{"compound": "Sn2Rh", "space_group": "I4/mcm", "system": "(101) surface plane, d_slab = 8.5 Å", "method": "r2SCAN+SOC", "work function φ [eV]": 4.48}
{"compound": "ZnCdTe2", "space_group": "R3m", "system": "copper substitutional on zinc, substituted fraction x = 1/7", "method": "DFT-PBEsol", "substitutional energy [eV]": 1.10}
{"compound": "ZrSc12Mg3", "space_group": "P4/mmm", "method": "DFT-PBEsol", "electronic DOS in a window of about ±0.4 eV centered on the Fermi energy [states/eV per atom]": 1.604}
{"compound": "Cs4ZnAs2", "space_group": "R-3m", "system": "(11-20) surface, 12.3 Å film", "method": "DFT-PBEsol", "E_surf [J m-2]": 0.22}
{"compound": "RhNb4Ta3", "space_group": "P4/mmm", "method": "optB88-vdW", "remark": "doubtful: it includes the strain energy of another functional's geometry", "E_form [eV/atom]": -0.13}
{"compound": "InTl5Au6Ba2", "space_group": "Pm", "method": "r2SCAN+D3(BJ)-ATM", "E_form [eV/atom]": -0.41}
{"compound": "Ag4SiGeS6", "space_group": "Cm", "method": "PET-OMAD-S (machine-learned potential)", "bulk modulus B0 [GPa]": 60}
{"compound": "Ruddlesden-Popper Ba2SnO4", "space_group": "I4/mmm", "system": "(100) surface, 4.2 Å film", "method": "DFT-r2SCAN", "computed electronic band gap [eV]": 2.56}
{"compound": "AlScO3 perovskite", "space_group": "Pnma", "system": "tantalum substitutional on aluminum, doped with 12.5% tantalum", "method": "sX-LDA", "computed maximum bandgap in the neighbourhood of the Fermi energy [eV]": 4.124, "computed energy gap between occupied and unoccupied states [eV]": 1.513, "net spin magnetic moment per cell [μB]": 2, "maximum site-projected spin moment [μB]": 1.210}
{"compound": "Pt4NbTa3Si4", "space_group": "Pm", "method": "DFT-r2SCAN", "average volume per atom [Å3/atom]": 15.1}
{"compound": "CaSrGe", "space_group": "F-43m", "method": "DFT-HSE06", "computed Eg (direct) [eV]": 0.922}
{"compound": "SrLa4Pt4", "system": "(100) film, about 10 Å thick (on the ordered crystal's own axes)", "method": "DFT-PBEsol", "electronic DOS in a window of about ±0.2 eV centered on the Fermi energy [states/eV per atom]": 0.633}